Computed values

interstitial carbon close to the interface of SiO2 with the (11-20) face of 4H-SiC, 0.7 Å into the amorphous SiO2 from interface 2, bonded to 1 C + 1 O at charge +2, bonded to 1 O + 2 Si at charge -2 / DFT-HSE06 (remark: one site in one model) / M_tot (spin) for charge state -1 1 μB / shortest bond length of the C atom, to O, charge state -1 1.339 Å / intrinsic atomic orbital charge, C atom, q = -1 -0.14 e / highest Hirshfeld atomic spin density, on C, q = -1 0.47 μB
regular O atom (as a self-trapping site) near the interface of amorphous Al2O3 on amorphous InGa3Zn2O8, 1.9 Å into the amorphous Al2O3 from interface 2, at a site bonded to 2 Al / DFT-HSE06 (remark: one site in one model) / M_tot (spin) for charge state +2 0.00 μB